Calculated properties

Compound; Symmetry; System; Functional; Remark; E_vac − E_CBM [eV]
magnesium mercury zinc telluride MgHgZnTe3; No. 8; (010) slab, slab thickness = 8.9 Å; HSEsol; -; 3.59
Fr4OCl2; -; thin (100)-oriented layer, around 14 Å in thickness, indices relative to the ordered structure's axes, outermost Fr exchanged for Rb; HISS+SOC; -; 1.31
yttrium bismuth selenide YBiSe; No. 129; (100) slab, slab thickness = 8.4 Å; TASK; -; 3.47
magnesium tin oxide MgSn2O3; No. 25; 2D sheet, layer count 2; HSE06+D3; doubtful; 1.62
titanium manganese oxide TiMnO4; No. 119; (100) slab, slab thickness = 7.4 Å; DFT-HSE06; -; 5.76
copper bismuth oxide CuBiO3; -; thin (001)-oriented layer, around 13 Å in thickness, indices relative to the ordered structure's axes, outermost Bi exchanged for As; DFT-PBEsol; -; 5.91
zirconium sulfide ZrS2; No. 227; (001) slab, slab thickness = 10.3 Å; DFT-HSE06; -; 5.00
radium oxide RaO; No. 194; (11-20) slab, slab thickness = 3.9 Å; r2SCAN+SOC; -; 0.88